Within PET-MAD-S 1.6 (machine-learned potential), the neutral tin self-interstitial in rhombohedral intermetallic YNbNi2Sn2 (R3m) (24 atoms per supercell, pure elements as reference) is found to have a formation enthalpy of 2.2 eV. Within DFT-LDA, a neutral interstitial lithium atom in tetragonal RbCl2F (P4/mmm) (32 atoms per supercell, pure elements as reference) (remark: doubtful: it includes the strain energy of another functional's geometry) is found to have a formation enthalpy of -2.8 eV. A neutral Sn vacancy in SnSi3 (Pmmn) (32-atom cell, Sn-rich) was studied in GAM (remark: doubtful: it includes the strain energy of another functional's geometry), where its formation enthalpy equals 3.4 eV. Within HSE, the neutral silicon self-interstitial in orthorhombic Ge5Si3 (Amm2) (48-atom simulation cell, Ge-rich chemical potentials) (remark: doubtful: it includes the strain energy of another functional's geometry) is found to have a formation enthalpy of 4.2 eV. A neutral Zn-on-Ag antisite in Ag2Zn3Al2 (C2/m) (28-atom cell, from the pure elements) was studied in r²SCAN, where its formation enthalpy equals 0.1 eV. A neutral As vacancy in GaAl2As2Sb (Imm2) (30-atom cell, from the pure elements) was studied in r²SCAN, where its formation enthalpy equals 4.3 eV. Within rev-vdW-DF2, a neutral arsenic vacancy in tetragonal barium niobium arsenide (BaNbAs) (P4/nmm) (48 atoms per supercell, pure elements as reference) (remark: doubtful: it includes the strain energy of another functional's geometry) is found to have a formation enthalpy of 4.3 eV. A neutral tantalum vacancy in trigonal barium tantalum titanium oxide (Ba3Ta2TiO9) (P-3m1) (45 atoms per supercell, pure elements as reference) was studied in r²SCAN, where its formation enthalpy equals 1.2 eV. Within GGA-PBEsol, a neutral copper vacancy (5-fold site) in tetragonal intermetallic MgLa2Cu3Zn4 (P-4m2) (30 atoms per supercell, pure elements as reference) is found to have a formation enthalpy of 0.7 eV. Within r²SCAN, a neutral Sn-on-Al antisite (site 1 of 2) in Hf12Al3Sn (P4/mmm) (32-atom cell, from the pure elements) is found to have a formation enthalpy of 0.0 eV. Within r2SCAN+rVV10, a neutral Te interstitial in Cd5HgSeTe5 (P3m1) (36-atom cell, from the pure elements) (remark: doubtful: it includes the strain energy of another functional's geometry) is found to have a formation enthalpy of 1.0 eV. A neutral Hf vacancy (8-fold site) in Hf5Ga3 (P63/mcm) (32-atom cell, Ga-rich) was studied in PET-OMat-S (machine-learned potential), where its formation enthalpy equals 1.7 eV.